Simulation summary

r2SCAN on HSE06 geometries predicts that the N-N pair (N_O–N_O) in monoclinic indium gallium zinc oxide InGaZnO4 (P2/m) (Ga and Zn ordered in rows, charge +1, spin 1/2, on the O site with 2 Ga and 2 Zn at a mean 1.99 Å and the O site with 2 Ga and 2 Zn at a mean 1.99 Å, about C2h symmetry, nucleus: O with 1 Zn at 2.01 Å and 3 In at 2.17 to 2.20 Å, 3.44 Å from the atom with the most spin, mean of 4 alike) (remark: in a test radical the isotropic part was over 25% off the all-electron value) has a ¹⁷O isotropic hyperfine coupling constant of -2.57 MHz and an anisotropic ¹⁷O hyperfine coupling constant b (A∥ = a + 2b) of -0.92 MHz.

PBEsol on HSE06 geometries gives vanadium incorporated on the Zr sublattice in monoclinic ZrO2 (P2_1/c) (charge -2, spin 3/2, about C1 symmetry, nucleus: O with 2 Zr at 1.97 to 2.09 Å and 1 V at 2.05 Å, 2.05 Å from the atom with the most spin) a ¹⁷O isotropic hyperfine coupling constant of 3.58 MHz, an anisotropic ¹⁷O hyperfine coupling constant b (A∥ = a + 2b) of -0.91 MHz, an electric quadrupole interaction constant eQV_zz/h of O-17 of 0.42 MHz and a site spin magnetisation (Voronoi-cell integration) of 0.039 electrons.

HSE06 predicts that the H-Ge pair (H_i–Ge_La) in A-type La2O3 (charge +1, spin 1/2, about Cs symmetry, nucleus: O with 1 Ge at 1.88 Å and 3 La at 2.52 to 2.60 Å, 1.88 Å from the atom with the most spin) (remark: this charge is never the stable one) has a ¹⁷O isotropic hyperfine coupling constant of -88.4 MHz, an anisotropic ¹⁷O hyperfine coupling constant b (A∥ = a + 2b) of -18.0 MHz, an electric quadrupole interaction constant eQV_zz/h of O-17 of -4.85 MHz, a nuclear quadrupole coupling asymmetry η of 0.09, a site spin magnetisation (Voronoi-cell integration) of 0.122 electrons and a s-projected spin magnetization within the atom's PAW sphere of 0.010 electrons.

HSE06 predicts that P incorporated on the Si sublattice in zircon-type ZrSiO4 (charge -2, spin 1/2, about C1 symmetry, nucleus: O with 1 P at 1.83 Å and 2 Zr at 2.04 to 2.09 Å, 1.83 Å from the atom with the most spin) (remark: this charge is never the stable one) has a ¹⁷O isotropic hyperfine coupling constant of -123 MHz, an anisotropic ¹⁷O hyperfine coupling constant b (A∥ = a + 2b) of -17.3 MHz, a site spin magnetisation (Voronoi-cell integration) of 0.121 electrons, a s-projected spin magnetization within the atom's PAW sphere of 0.014 electrons and an integrated p spin density inside the atomic PAW sphere of 0.081 electrons.